First-principles data

[PBEsol0] ordered Sc₀.₇₅In₀.₂₅N (Pmmm), strained +1.5% in shear between [100] and [010]: theoretical VBM–CBM gap = 2.4 eV
[DFT (LDA)] indium aluminum oxide InAlO₃ (R3m), uniaxially strained by -0.8% along [0001]: theoretical Eg^dir = 2.558 eV
[PET-OMat-S (machine-learned potential)] Y-Ag compound Y₃Ag₄ (R3̄): lowest optical-branch frequency at the BZ center (negative for an imaginary mode) = 36.12 cm⁻¹
[DFT (r2SCAN)] magnesium hydride MgH₂ (P4₂/mnm), external pressure of 16 GPa: theoretical Eg^dir = 5.441 eV
[DFT-PBE] SiO₂ (P6₃22): ΔHf = -2.8 eV per atom; vs lab value: SiO2 (alpha quartz, P3121): formation enthalpy -910.94 kJ/mol, or -3.1471 eV/atom
[RPBE] SnSiGe2O8 (C2/m), C2/m order with 67% unlike pairs (remark: doubtful: it includes the strain energy of another functional's geometry): energy relative to the ordered P1̄ structure = -15.15 meV per atom
[DFT-PBEsol] Li₄Ti₂PbSiO₁₀ (P4̄m2), constrained to the Li₄Ti₂SiGeO₁₀ lattice: me* = 2.48 m_0
[MACE-MPA-0 (machine-learned potential)] cobalt nickel titanium oxide CoNiTi₂O₆ (R3), uniaxially strained by +1% along [0001]: strain-induced change in total energy = 0.685 meV per atom, uniaxial stress (tension positive) = 2.116 GPa
[DFT-PBEsol] potassium tin arsenide K₂SnAs₂ (Ibam): ΔHf = -0.4 eV per atom
[DFT-PBEsol] CsSbNb₂O₇ (P4/mmm): me* = 0.53 m_0
[DFT (LDA)] AlBP₂ (P4̄m2): ΔHf = -0.3 eV per atom
[PBE+D3(BJ)] sodium iodide NaI (Fm3̄m), external pressure of 0.5 GPa: theoretical VBM–CBM gap = 3.6 eV; vs lab value: NaI (Fm-3m) at ambient pressure: band gap 5.9 eV
[PBE+D3(BJ)] ZrS2 (Fm-3m): ⟨vF⟩ = 3.337 10⁵ m/s
[GLLB-SC] Ga₃Al₃AsP₅ (P1), external pressure of 2 GPa: me* = 0.36 m_0
[DFT-PBE] baddeleyite-type NbNO, (001) biaxial strain, ε∥ = +3%, ε⊥ = 0 (remark: doubtful): reciprocal of the direction-averaged inverse hole effective mass = 1.161 m_0
[PET-MAD-S 1.6 (machine-learned potential)] cesium mercury arsenide CsHg₄As₃ (P4/mmm) (remark: doubtful: it relaxed to a cell whose proportions differ from the given one's by over 8%): atomic volume = 29 Å3/atom